DFT results

According to PBEsol, purple plague (AuAl2) (Fm-3m) has an electron-phonon coupling parameter of 0.329 and an electronic MFP λe (T = 300 K) of 18.79 nm.